Crystal, System, Theory, Remark, "ΔQ relative to Zr self-diffusion (ΔEm − Eb, vacancy mechanism, Eb > 0 for attraction) [eV]"
Ir atom occupying an Zr site in amorphous Zr₄₁Si₁₁N₄₈, mean over sites, PBEsol on r2SCAN geometries, not checked against measurements; a learned potential made the glass; some hops don't start from their lowest state; other atoms move most in some hops; some hops differ from the host atom's; only 2 sites gave a value; sites were chosen for an easy hop of the host's atom, -1.74
Rh atom occupying an Zr site in amorphous Ni₅₀Zr₅₀, mean over sites, r²SCAN, this method missed its lab check; a learned potential made the glass; only 1 site gave a value; sites were chosen for an easy hop of the host's atom, 0.78